{"formula": "bond-breaking step that turns adsorbed Al(C2H5)2F into adsorbed Al(C2H5)2 plus fluorine adatom on Al/Ir-terminated IrAl(110)", "xc": "RPBE//rev-vdW-DF2", "transition-state energy relative to the adsorbed reactant [eV]": 0.81, "TS energy vs. gas-phase reactant [eV]": -0.16}
{"formula": "the reaction Al(N(CH3)3)* → Al* + N(CH3)3* on Co(0001)", "xc": "optB88-vdW//rev-vdW-DF2", "remark": "the same calculation in rev-vdW-DF2 missed its lab check", "transition-state energy relative to the adsorbed reactant [eV]": 0.89}
{"formula": "cleavage of fluorine from surface-bound PF3, with PF2 and F both staying adsorbed, on CoSi2(111) terminated by silicon", "xc": "rev-vdW-DF2", "remark": "this method missed its lab check", "transition-state energy relative to the adsorbed reactant [eV]": 0.97, "TS energy vs. gas-phase reactant [eV]": -0.26}
{"formula": "Mo((CH3)3CN)(N(CH3)2)* → Mo(N(CH3)2)* + (CH3)3CN* on the Mo(321) surface", "xc": "RPBE//rev-vdW-DF2", "remark": "a ligand is bound by another atom than usual", "transition-state energy relative to the adsorbed reactant [eV]": 0.58}
{"formula": "H-transfer step from adsorbed CH2CO to the Ru(10-15) surface, CH2CO* → CHCO* + H*", "xc": "rev-vdW-DF2", "remark": "this method missed its lab check", "transition-state energy relative to the adsorbed reactant [eV]": 0.44, "TS energy vs. gas-phase reactant [eV]": -1.94}
{"formula": "elementary step SiI3CH3* → SiI2CH3* + I* on the Si-terminated (011) surface of PtSi (axes b < a < c)", "xc": "r2SCAN+rVV10//rev-vdW-DF2", "remark": "the same calculation in rev-vdW-DF2 missed its lab check", "transition-state energy relative to the adsorbed reactant [eV]": 0.14, "TS energy vs. gas-phase reactant [eV]": -0.61}
{"formula": "reaction Co(NO)* → Co* + NO* on Co/Si-terminated CoSi(100) precovered with 15.4 Si per nm²", "case": "1.17 nm² cell", "xc": "RPBE//rev-vdW-DF2", "remark": "the surface itself rearranges; the program warned about an electronic state; the layer rearranges into a higher form than its reference, and a lower one may exist", "transition-state energy relative to the adsorbed reactant [eV]": 0.83, "ΔE_TS relative to the clean surface (gas-phase reference for both) [eV]": -0.69}
{"formula": "Al–Br scission in adsorbed Al(CH3CH(CH2)CH3)3Br yielding surface-bound Al(CH3CH(CH2)CH3)3 and Br fragments on Al-terminated γ-TiAl(110)", "xc": "r2SCAN+rVV10//rev-vdW-DF2", "remark": "the same calculation in rev-vdW-DF2 missed its lab check; only an estimate, as no saddle converged; the slab's lower magnetic state isn't used", "transition-state energy relative to the adsorbed reactant [eV]": 0.46}
{"formula": "reaction EtCpH* → (EtCp)* + H* on Ru/Si-terminated CsCl-type RuSi(110)", "case": "EtCpH: 1-ethylcyclopentadiene", "xc": "r2SCAN+rVV10//rev-vdW-DF2", "remark": "the same calculation in rev-vdW-DF2 missed its lab check", "transition-state energy relative to the adsorbed reactant [eV]": 0.95, "TS energy vs. gas-phase reactant [eV]": -0.62}
{"formula": "surface reaction CHC(C)O_ads → CCO_ads + CH_ads over Ir(211)", "xc": "r2SCAN+rVV10//rev-vdW-DF2", "remark": "the same calculation in rev-vdW-DF2 missed its lab check", "transition-state energy relative to the adsorbed reactant [eV]": 0.97}
{"formula": "reaction Ti(N(CH3)2)4* → Ti(CH3NCH2)(N(CH3)2)3* + H* on Si-terminated TiSi(210) (axes b < c < a)", "xc": "r2SCAN+rVV10//rev-vdW-DF2", "remark": "the same calculation in rev-vdW-DF2 missed its lab check", "transition-state energy relative to the adsorbed reactant [eV]": 0.75, "TS energy vs. gas-phase reactant [eV]": -1.30}
{"formula": "the reaction CHCHCHC* → CHCHC* + CH* on Ni/Si-terminated NiSi(010) (axes b < a < c)", "xc": "optB88-vdW//rev-vdW-DF2", "remark": "the same calculation in rev-vdW-DF2 missed its lab check; the surface itself rearranges", "transition-state energy relative to the adsorbed reactant [eV]": 1.82}